Relaxed structures from a DFT study of these cases:
- an O dangling bond (backed by two Hf) with F in place of the O near the interface of amorphous HfO2 on monolayer MoS2
- an O dangling bond (backed by two Hf) near the interface of amorphous HfO2 on monolayer MoS2

They can include metastable forms and reference structures, such as a clean host or a free molecule. Learned potentials proposed many of the starting structures, and made any amorphous part.

A periodic cell (FH7Hf46Mo16O95S32), relaxed in r2SCAN+rVV10:
197
Lattice="12.6898 0 0 0 10.9897 0 0 0 19.6023" pbc="T T T"
S 1.376 1.356 1.531
S 4.524 1.36 1.527
S 7.699 1.357 1.492
S 10.904 1.366 1.528
S 6.109 4.1 1.503
S 9.316 4.09 1.503
S 12.493 4.093 1.516
S 1.383 6.85 1.509
S 7.701 6.85 1.479
S 10.9 6.84 1.474
S 4.52 6.86 1.522
S 2.967 9.614 1.514
S 6.119 9.608 1.523
S 9.313 9.628 1.504
S 12.501 9.611 1.485
S 2.949 4.097 1.552
Mo 7.711 3.192 3.046
Mo 9.296 5.939 3.032
Mo 7.711 8.68 3.043
Mo 10.91 8.678 3.024
Mo 2.952 0.441 3.094
Mo 6.123 0.445 3.074
Mo 12.479 0.43 3.078
Mo 9.292 0.455 3.058
Mo 1.369 3.182 3.104
Mo 4.543 3.187 3.09
Mo 10.897 3.198 3.08
Mo 2.958 5.937 3.089
Mo 6.126 5.94 3.052
Mo 12.482 5.935 3.057
Mo 1.38 8.681 3.058
Mo 4.545 8.686 3.078
S 1.35 1.337 4.644
S 4.544 1.355 4.649
S 7.707 1.371 4.619
S 10.865 1.354 4.63
S 6.144 4.116 4.617
S 9.291 4.122 4.611
S 12.471 4.126 4.638
S 1.369 6.855 4.631
S 4.559 6.852 4.631
S 7.72 6.856 4.597
S 10.874 6.852 4.581
S 2.955 9.587 4.639
S 6.143 9.595 4.632
S 9.313 9.575 4.564
S 12.482 9.571 4.599
S 2.968 4.108 4.661
H 9.004 10.111 6.683
H 11.25 7.437 6.986
O 2.46 2.029 7.224
H 9 3.413 7.158
O 12.046 2.578 7.342
O 11.887 10.664 7.277
H 6.274 5.444 7.421
O 12.126 7.514 7.383
O 9.131 10.791 7.354
Hf 10.71 1.194 7.546
O 1.57 4.766 7.615
O 6.678 6.319 7.554
O 3.617 6.638 7.612
O 5.305 3.885 7.778
O 4.287 9.793 7.834
O 8.924 2.822 7.928
O 1.887 9.774 7.981
Hf 3.075 0.513 8.322
O 5.143 1.095 8.263
Hf 1.024 2.854 8.344
Hf 3.575 4.747 8.259
O 11.005 4.985 8.365
Hf 12.642 9.29 8.423
O 7.538 8.983 8.487
Hf 0.086 5.824 8.579
Hf 6.562 2.6 8.657
Hf 3.242 8.215 8.659
Hf 5.956 10.22 8.858
O 1.282 7.508 9.081
O 7.476 0.686 9.25
O 1.019 1.115 9.306
Hf 7.172 7.05 9.269
O 10.447 0.724 9.445
O 9.088 6.436 9.43
O 10.682 8.854 9.418
Hf 9.077 10.068 9.411
O 2.97 3.209 9.569
O 7.441 4.418 9.562
Hf 9.578 4.405 9.619
O 5.268 8.083 9.599
O 0.603 4.263 9.935
O 3.657 5.588 10.139
O 3.144 0.178 10.325
O 12.159 6.55 10.449
O 0.425 9.701 10.376
O 5.921 2.551 10.524
O 11.108 3.202 10.583
O 3.039 8.289 10.802
O 5.77 10.585 10.791
Hf 10.185 7.36 10.948
O 8.418 8.551 10.858
O 8.54 2.67 11.011
O 6.484 6.241 11.108
Hf 1.142 0.523 11.202
Hf 0.858 7.924 11.195
Hf 10.291 1.579 11.322
Hf 4.593 6.948 11.343
O 8.855 10.945 11.319
Hf 7.083 1.08 11.43
Hf 2.872 4.025 11.417
O 10.226 5.344 11.395
Hf 6.81 4.178 11.556
Hf 12.17 4.687 11.644
Hf 4.012 10.18 11.856
O 1.48 5.495 11.97
O 1.759 2.319 12.089
O 11.616 8.269 12.136
O 12.024 0.771 12.207
O 4.836 4.33 12.251
O 5.232 8.609 12.497
O 2.056 10.263 12.508
Hf 8.237 9.315 12.772
O 6.824 2.457 13.037
O 8.16 4.701 13.044
O 9.257 7.41 13
O 4.512 0.613 13.065
O 1.48 7.912 13.059
O 3.742 6.589 13.206
O 7.122 10.906 13.191
O 9.787 1.716 13.304
O 12.29 3.6 13.374
O 9.934 9.853 13.528
O 2.751 4.056 13.667
O 12.175 6.175 13.676
Hf 1.758 6.1 14.011
Hf 11.161 0.379 14.148
Hf 1.308 2.618 14.143
Hf 11.039 7.966 14.068
O 6.002 5.994 14.217
Hf 8.517 3.037 14.281
Hf 4.606 4.515 14.443
Hf 8.042 6.31 14.406
Hf 5.04 7.812 14.366
O 7.187 8.34 14.422
Hf 1.583 9.479 14.4
Hf 5.872 0.897 14.454
O 12.235 9.614 14.56
O 1.697 0.565 14.677
O 3.527 9.1 14.868
O 4.772 2.537 15.119
Hf 11.548 4.801 15.192
O 9.983 6.199 15.15
O 0.915 4.579 15.331
O 12.431 1.781 15.355
O 1.33 7.558 15.404
O 7.506 1.811 15.534
O 10.168 3.291 15.47
O 7.809 4.55 15.528
O 3.377 5.813 15.519
O 5.688 10.268 15.632
O 10.167 0.56 15.821
O 9.923 8.735 15.886
O 2.257 2.623 16.11
O 5.217 7.782 16.425
O 11.972 6.555 16.456
O 7.827 6.95 16.492
O 5.279 4.541 16.582
Hf 7.056 8.914 16.64
Hf 1.265 0.746 16.724
O 1.614 9.702 16.665
Hf 3.864 9.534 16.871
Hf 11.214 2.111 17.047
Hf 4.221 2.491 17.084
Hf 10.152 7.136 17.122
O 11.825 4.101 17.172
O 8.061 10.558 17.157
O 3.328 0.558 17.292
Hf 1.222 4.011 17.299
Hf 7.182 5.091 17.326
Hf 0.802 7.753 17.271
O 12.054 0.15 17.422
Hf 10.243 10.207 17.362
Hf 7.74 1.581 17.501
Hf 3.797 6.032 17.456
O 3.032 7.945 17.829
O 5.786 1.569 17.891
O 1.626 5.947 17.859
O 0.544 2.237 18.021
O 11.575 8.495 17.951
O 3.257 4.03 18.055
O 5.61 9.559 18.134
O 9.728 1.31 18.201
O 7.785 3.462 18.157
O 9.156 5.67 18.225
O 8.903 8.532 18.246
H 5.777 10.475 18.418
F 5.663 6.072 18.531
H 9.535 4.89 18.648
H 8.755 8.357 19.181

A periodic cell (FH7Hf46Mo16O95S32), relaxed in HSE06+D3(BJ):
197
Lattice="12.6898 0 0 0 10.9897 0 0 0 19.6023" pbc="T T T"
S 1.305 1.336 1.55
S 4.461 1.339 1.542
S 7.64 1.337 1.523
S 6.049 4.08 1.526
S 9.25 4.077 1.534
S 12.42 4.076 1.54
S 1.312 6.831 1.527
S 4.459 6.838 1.537
S 7.64 6.833 1.51
S 10.831 6.825 1.51
S 2.898 9.594 1.531
S 6.055 9.586 1.543
S 9.241 9.604 1.544
S 12.426 9.595 1.514
S 10.834 1.347 1.561
S 2.881 4.076 1.561
Mo 9.23 5.923 3.048
Mo 10.842 8.661 3.041
Mo 2.886 0.423 3.088
Mo 6.057 0.424 3.074
Mo 9.226 0.435 3.072
Mo 12.415 0.413 3.084
Mo 1.303 3.163 3.098
Mo 4.476 3.168 3.082
Mo 7.645 3.173 3.054
Mo 10.83 3.182 3.088
Mo 2.891 5.917 3.078
Mo 6.06 5.92 3.054
Mo 12.416 5.917 3.061
Mo 1.312 8.663 3.057
Mo 4.476 8.666 3.073
Mo 7.64 8.659 3.056
S 1.293 1.323 4.623
S 4.477 1.337 4.621
S 10.806 1.339 4.617
S 7.635 1.352 4.604
S 2.901 4.089 4.627
S 6.07 4.095 4.596
S 9.223 4.102 4.6
S 12.412 4.108 4.618
S 1.308 6.836 4.606
S 4.486 6.832 4.605
S 7.647 6.834 4.588
S 10.813 6.834 4.576
S 2.888 9.569 4.612
S 6.066 9.576 4.613
S 9.241 9.557 4.561
S 12.421 9.555 4.585
H 9.033 10.124 6.675
H 11.283 7.449 6.939
H 9.003 3.419 7.143
O 2.467 2.042 7.224
O 12.049 2.585 7.342
O 11.889 10.677 7.267
O 12.143 7.534 7.359
O 9.143 10.795 7.352
Hf 10.716 1.204 7.542
H 6.286 5.457 7.453
O 1.584 4.783 7.623
O 6.71 6.321 7.569
O 3.62 6.645 7.652
O 5.313 3.908 7.808
O 4.291 9.818 7.837
O 8.936 2.834 7.911
O 1.89 9.797 7.969
Hf 3.076 0.534 8.322
O 5.154 1.112 8.265
Hf 1.03 2.874 8.336
Hf 3.583 4.758 8.296
O 10.999 5.028 8.348
Hf 12.645 9.306 8.409
O 7.544 9.005 8.499
Hf 0.088 5.843 8.573
Hf 3.237 8.247 8.647
Hf 6.571 2.615 8.668
Hf 5.962 10.244 8.856
O 1.275 7.54 9.072
O 7.483 0.695 9.255
O 1.043 1.139 9.307
Hf 7.186 7.076 9.274
O 10.451 0.733 9.44
O 9.087 6.446 9.446
O 10.694 8.859 9.412
Hf 9.091 10.076 9.409
O 2.952 3.233 9.59
O 7.473 4.398 9.575
Hf 9.601 4.423 9.611
O 5.28 8.103 9.591
O 0.55 4.275 9.893
O 3.699 5.565 10.185
O 3.155 0.19 10.327
O 0.431 9.728 10.363
O 5.942 2.557 10.535
O 12.192 6.564 10.456
O 11.097 3.212 10.59
O 3.047 8.302 10.772
O 5.779 10.592 10.788
Hf 10.209 7.367 10.943
O 8.446 8.559 10.864
O 8.546 2.66 11.037
O 6.48 6.236 11.093
Hf 1.163 0.539 11.196
Hf 0.866 7.963 11.186
Hf 10.299 1.584 11.323
Hf 4.606 6.99 11.32
O 8.869 10.948 11.317
Hf 7.098 1.082 11.434
O 10.255 5.36 11.383
Hf 2.946 4.008 11.464
Hf 6.842 4.174 11.568
Hf 12.195 4.689 11.635
Hf 4.031 10.212 11.864
O 1.509 5.434 11.975
O 1.795 2.316 12.104
O 11.637 8.278 12.13
O 12.042 0.787 12.198
O 4.887 4.271 12.301
O 5.216 8.622 12.503
O 2.069 10.26 12.495
Hf 8.272 9.322 12.775
O 9.283 7.421 13.003
O 1.518 7.9 13.039
O 4.546 0.641 13.059
O 6.864 2.447 13.051
O 8.184 4.704 13.056
O 3.777 6.565 13.18
O 7.137 10.898 13.184
O 9.816 1.719 13.305
O 12.32 3.608 13.371
O 9.965 9.858 13.527
O 2.788 4.048 13.689
O 12.204 6.182 13.676
Hf 1.785 6.094 13.997
Hf 11.194 0.384 14.136
Hf 1.329 2.621 14.144
Hf 11.065 7.974 14.06
O 6.033 5.995 14.224
Hf 8.551 3.043 14.287
Hf 8.071 6.318 14.415
Hf 5.051 7.794 14.357
O 7.201 8.34 14.41
Hf 1.609 9.472 14.389
Hf 5.909 0.912 14.45
Hf 4.641 4.514 14.454
O 12.266 9.62 14.533
O 1.712 0.557 14.674
O 3.554 9.101 14.86
O 4.806 2.536 15.14
Hf 11.582 4.81 15.188
O 10.017 6.214 15.151
O 12.459 1.781 15.348
O 0.946 4.576 15.327
O 1.339 7.559 15.384
O 7.538 1.819 15.541
O 10.203 3.302 15.46
O 7.843 4.563 15.535
O 3.415 5.839 15.504
O 5.715 10.289 15.635
O 10.205 0.561 15.812
O 9.987 8.734 15.881
O 2.278 2.613 16.109
O 5.237 7.804 16.413
O 12.003 6.532 16.477
O 7.85 6.972 16.497
O 5.303 4.555 16.586
Hf 7.061 8.934 16.627
Hf 1.291 0.741 16.716
O 1.645 9.696 16.651
Hf 3.884 9.528 16.862
Hf 11.245 2.107 17.037
Hf 4.242 2.474 17.093
Hf 10.194 7.143 17.127
O 11.857 4.087 17.162
O 8.091 10.556 17.151
O 3.346 0.554 17.294
Hf 1.246 4.002 17.293
Hf 7.21 5.101 17.328
Hf 0.836 7.743 17.258
Hf 10.278 10.211 17.345
O 12.083 0.153 17.418
Hf 7.764 1.583 17.506
Hf 3.816 6.023 17.45
O 3.053 7.939 17.817
O 5.812 1.567 17.901
O 1.663 5.937 17.851
O 11.63 8.489 17.942
O 0.573 2.231 18.011
O 3.279 4.022 18.044
O 5.629 9.575 18.128
O 9.752 1.312 18.185
O 7.798 3.466 18.15
O 9.181 5.676 18.223
O 8.983 8.551 18.253
H 5.784 10.494 18.391
F 5.678 6.079 18.533
H 9.553 4.899 18.646
H 8.864 8.444 19.198
